Task: estimate the PBEsol on HSE06 geometries result for a Mo interstitial (Mo_{i}) in alpha-aluminum(III) oxide (R-3c) (charge +2, spin 1, about S6 symmetry, nucleus: Mo with 6 O at 2.07 Å and 2 Al at 2.30 Å, part of the defect and with the most spin) (remark: not checked against measurements).
Answer: ⁹⁵Mo quadrupolar coupling constant CQ 2.03 MHz